First-principles data

With r2SCAN+D3(BJ), we obtain for AlGaS2Se (Cmc2_1) (remark: doubtful) an average electron effective mass of 0.42 mₑ.
With r2SCAN meta-GGA, we obtain for SrSn3Ti4O12 (Amm2) (-1.5% [010] uniaxial strain) (remark: doubtful) an average electron effective mass of 1.34 mₑ.
Calculations on strontium hafnium sulfide (SrHfS3) (I4/mcm) with r2SCAN meta-GGA yield an average electron effective mass of 0.37 mₑ.
Calculations on CS2 (P42/mnm) (at 2 GPa) with MGGAC yield an average electron effective mass of 0.96 mₑ.
With vdW-DF-cx, we obtain for Tl2PdF3Br (Amm2) an average electron effective mass of 0.91 mₑ.
With N12, we obtain for Rb2CaMgSb2 (I4mm) an average electron effective mass of 0.14 mₑ.
Calculations on KTaSe2 (P6_3/mmc) with DFT-LDA yield an average electron effective mass of 0.67 mₑ.
With rVV10, we obtain for C6H12N2S4 (P-1) (at 1 gigapascals) (remark: doubtful) an average electron effective mass of 0.52 mₑ.
With TASK, we obtain for SnZrBr6 (C2/m) (remark: doubtful) an average electron effective mass of 1.20 mₑ.
Calculations on Sc2InGa2N5 (R3m) with r2SCAN meta-GGA yield an average electron effective mass of 0.37 mₑ.
With r2SCAN+D3(BJ), we obtain for C6H6O4 (P2_1) (at 1 gigapascals) an average electron effective mass of 2.14 mₑ.
With r2SCAN meta-GGA, we obtain for LiBSe2 (I-42d) (-1% [001] uniaxial strain) an average electron effective mass of 0.40 mₑ.
With r2SCAN meta-GGA, we obtain for SrGaAlS4 (P4/nbm) an average electron effective mass of 0.40 mₑ.
With GLLB-SC, we obtain for GeSb4S7 (P-3m1) an average electron effective mass of 0.25 mₑ.
With WC, we obtain for KIBr2 (P6_3/mmc) an average electron effective mass of 0.84 mₑ.
Calculations on C2H4P4 (Cc) (at 3 gigapascals) with rVV10 yield an average electron effective mass of 0.56 mₑ.
With HSE06 hybrid DFT, we obtain for Li2ZnSiTe4 (I-4) (remark: doubtful) an average electron effective mass of 0.76 mₑ.
With r2SCAN+D3(BJ), we obtain for Mg2GeO4 (Fd-3m) (at 10 GPa) an average electron effective mass of 0.37 mₑ.
With DFT-LDA, we obtain for Na3TeF (Pm-3m) (biaxial ε∥ = +1.5%, (001) plane) an average electron effective mass of 0.22 mₑ.
Calculations on YLuIn2O6 (P-3m1) with r2SCAN meta-GGA yield an average electron effective mass of 0.33 mₑ.
Calculations on WSeBr2I2 (P1) with rev-vdW-DF2 (remark: doubtful) yield an average electron effective mass of 1.58 mₑ.
Calculations on H2AlCl5 (P1) with r2SCAN+D3(BJ) yield an average electron effective mass of 0.49 mₑ.
Calculations on neon (Ne) (Fm-3m) with mTASK yield an average electron effective mass of 0.77 mₑ. In the lab, Ne (solid, Fm-3m) shows an electron mass of 0.5 m_e (from Wannier series of methyl iodide impurity, impurity absorption spectra).
With r2SCAN+D3(BJ), we obtain for carbon tetrafluoride (CF4) (Cmc2_1) an average electron effective mass of 0.67 mₑ.
With r2SCAN meta-GGA, we obtain for InGa6P4Sb3 (Cm) (remark: doubtful) an average electron effective mass of 0.06 mₑ.
With rVV10, we obtain for C6H4FNO (P2_1) (remark: doubtful) an average electron effective mass of 2.49 mₑ.
With BLYP, we obtain for monoclinic magnesium tungstate (biaxial ε∥ = +0.5%, (001) plane) an average electron effective mass of 2.09 mₑ.
With r2SCAN meta-GGA, we obtain for elpasolite Cs2KGaF6 (+1% [001] uniaxial strain) an average electron effective mass of 0.48 mₑ.
Calculations on Ba2ScBiO6 (R-3) (fixed Pb2ScBiO6 cell) with GGA-PBEsol yield an average electron effective mass of 0.54 mₑ.
With WC, we obtain for Ga2Al3As4Sb (Imm2) an average electron effective mass of 0.08 mₑ.
Calculations on C16H4Cl4N4 (P-1) (biaxial ε∥ = +0.5%, (001) plane) with rVV10 (remark: doubtful) yield an average electron effective mass of 3.35 mₑ.
With HSE06 hybrid DFT, we obtain for Na3LiGa4C4 (P-6m2) (remark: doubtful) an average electron effective mass of 0.38 mₑ.